First-principles data

BaSrLaTaO6 (space group Cm) by MS0 (remark: doubtful: the cell and its end members may not have kept one structure) → E_mix (ref. Ba2LaTaO6 and Sr2LaTaO6, both C2/m) 4.542 meV per atom